Computed values

Within optB88-vdW, CSi7 [P-43m] (remark: doubtful) is found to have a density of states within about 0.2 eV of the Fermi level of 0.025 states/eV per atom. Within optB86b-vdW, arsenolamprite (As) is found to have a density of states within about 0.2 eV of the Fermi level of 0.057 states/eV per atom. Within DFT (PBEsol), Ni2SbBr [P-6m2] is found to have a density of states within about 0.2 eV of the Fermi level of 0.479 states/eV per atom and a mean Fermi velocity of 4.419 10⁵ m/s. β-tin Si was studied in GFN1-xTB (tight binding), where its density of states within about 0.2 eV of the Fermi level equals 0.537 states/eV per atom and its mean Fermi velocity equals 8.022 10⁵ m/s. fluorite-type CoSi2 [Fm-3m] was studied in r2SCAN meta-GGA, where its density of states within about 0.2 eV of the Fermi level equals 0.330 states/eV per atom and its mean Fermi velocity equals 7.713 10⁵ m/s. Sr2N [R-3m] (+0.8% [0001] uniaxial strain) was studied in DFT (PBEsol), where its density of states within about 0.2 eV of the Fermi level equals 0.317 states/eV per atom, its mean Fermi velocity equals 4.707 10⁵ m/s, its energy relative to the unstrained cell equals 0.228 meV/atom and its uniaxial stress, positive in tension equals 0.349 GPa. W3Mo4 [R3m] was studied in r²SCAN+rVV10, where its density of states within about 0.2 eV of the Fermi level equals 0.705 states/eV per atom. PdSnSb2 [R3m] (shear strain of +2.25% between the [11-20] and [1-100] directions) was studied in DFT (PBE), where its density of states within about 0.2 eV of the Fermi level equals 0.405 states/eV per atom, its mean Fermi velocity equals 7.038 10⁵ m/s, its energy relative to the unstrained cell equals 0.494 meV/atom and its shear stress equals 0.226 GPa. Si2GeC [Cm] (pressure: 8 GPa) was studied in LAK, where its density of states within about 0.2 eV of the Fermi level equals 0.110 states/eV per atom. Within GFN1-xTB (tight binding), R8 Ge is found to have a density of states within about 0.2 eV of the Fermi level of 0.094 states/eV per atom. HfNb3Si4 [Pmmm] (at 4 GPa) was studied in DFT (PBEsol), where its density of states within about 0.2 eV of the Fermi level equals 0.478 states/eV per atom. Within DFT (PBEsol), Ge3C [P3m1] is found to have a density of states within about 0.2 eV of the Fermi level of 0.167 states/eV per atom. TiTaSiGe [Pmmm] was studied in DFT (PBE), where its density of states within about 0.2 eV of the Fermi level equals 0.490 states/eV per atom. Within PBE+D3, CdSn2As2 [R-3m] is found to have a density of states within about 0.2 eV of the Fermi level of 0.273 states/eV per atom. ordered Pd2Ge0.5Si0.5 [P-6m2] (pressure: 6 GPa) was studied in revPBE, where its density of states within about 0.2 eV of the Fermi level equals 0.484 states/eV per atom. LaAl2Ge2 [P-3m1] was studied in TPSS, where its density of states within about 0.2 eV of the Fermi level equals 0.365 states/eV per atom. ScNbMo2Fe2 [Imm2] (under uniaxial strain of +1% in the [010] direction, other dimensions fixed) was studied in TPSS, where its density of states within about 0.2 eV of the Fermi level equals 0.991 states/eV per atom. DyHf2Zr [Pmm2] (shear strain of +4.5% between the [010] and [100] directions) was studied in DFT (PBEsol), where its density of states within about 0.2 eV of the Fermi level equals 2.778 states/eV per atom, its mean Fermi velocity equals 0.980 10⁵ m/s, its spin polarisation near the Fermi level equals -67.50 %, its largest spin moment on one atom equals 4.722 μB, its energy relative to the unstrained cell equals 22.89 meV/atom and its shear stress equals 1.733 GPa. ordered Sc0.5Ga0.5N [P4/mmm] was studied in DFT (PBEsol) (remark: doubtful), where its density of states within about 0.2 eV of the Fermi level equals 0.033 states/eV per atom. Within r²SCAN+rVV10, MgCu2 [I4/mmm] (-3% [100] uniaxial strain) is found to have a density of states within about 0.2 eV of the Fermi level of 0.308 states/eV per atom and a mean Fermi velocity of 10.91 10⁵ m/s. Si2Ge [P6_3/mmc] (pressure: 15 GPa) was studied in DFT (PBEsol), where its density of states within about 0.2 eV of the Fermi level equals 0.407 states/eV per atom. Ru2NiSi6 [P-3m1] was studied in DFT (PBE), where its density of states within about 0.2 eV of the Fermi level equals 0.416 states/eV per atom. Within DFT (PBE), Sc4Fe2InAl [Pmmm] (biaxial ε_∥ = +1.2%, (010) plane) is found to have a density of states within about 0.2 eV of the Fermi level of 0.386 states/eV per atom, an energy relative to the unstrained cell of 2.761 meV/atom and a mean in-plane stress, positive in tension of 2.011 GPa. PtAuNi2Si2 [P3m1] was studied in DFT (PBEsol), where its density of states within about 0.2 eV of the Fermi level equals 0.353 states/eV per atom. Within DFT (PBE), eta-AuSn4 [Ccce] (biaxial ε_∥ = -2.4%, (100) plane) is found to have a density of states within about 0.2 eV of the Fermi level of 0.430 states/eV per atom, an energy relative to the unstrained cell of 8.297 meV/atom and a mean in-plane stress, positive in tension of -2.333 GPa. Within DFT (PBE), Ti5CN4 [Immm] (-2.4% [001] uniaxial strain) is found to have a density of states within about 0.2 eV of the Fermi level of 0.383 states/eV per atom, an energy relative to the unstrained cell of 8.410 meV/atom and a uniaxial stress, positive in tension of -11.37 GPa. rock-salt GeC [Fm-3m] was studied in DFT (PBEsol), where its density of states within about 0.2 eV of the Fermi level equals 0.415 states/eV per atom, its mean Fermi velocity equals 6.953 10⁵ m/s and its energy relative to the Cm structure equals 398.1 meV/atom. MnVSi2 [P21] was studied in DFT (PBEsol), where its density of states within about 0.2 eV of the Fermi level equals 0.799 states/eV per atom, its spin polarisation near the Fermi level equals 2.24 % and its largest spin moment on one atom equals 0.692 μB. Within rev-vdW-DF2, MoPI [P-6m2] (at 2 GPa) is found to have a density of states within about 0.2 eV of the Fermi level of 0.748 states/eV per atom. Within r2SCAN meta-GGA, Ca6MgTl [R-3m] (+3% biaxial strain in the (0001) plane, other dimensions held) is found to have a density of states within about 0.2 eV of the Fermi level of 0.688 states/eV per atom, an energy relative to the unstrained cell of 9.964 meV/atom and a mean in-plane stress, positive in tension of 1.534 GPa. Within DFT (PBE), MgCNi3 [Pm-3m] is found to have a density of states within about 0.2 eV of the Fermi level of 0.865 states/eV per atom. ordered CdTe0.5S0.5 [P4/mmm] was studied in DFT (PBE), where its density of states within about 0.2 eV of the Fermi level equals 0.221 states/eV per atom and its mean Fermi velocity equals 5.042 10⁵ m/s.